We ran r²SCAN on Al4Si3GeO14 (R-3m) and found that its onset of strong absorption (10 per μm) is 4.946 eV, its reflectance at 589 nm is 9.048 %, its refractive index at 589 nm is 1.860, its extinction coefficient at 589 nm is 0.000, its refractive index at 193 nm is 1.971 and its extinction coefficient at 193 nm is 0.133.
When CaBa2B6O12 (R-3) is calculated with HSE06, the onset of strong absorption (10 per μm) is 8.413 eV, the reflectance at 589 nm is 5.456 %, the refractive index at 589 nm is 1.609, the extinction coefficient at 589 nm is 0.000, the refractive index at 193 nm is 1.772 and the extinction coefficient at 193 nm is 0.000.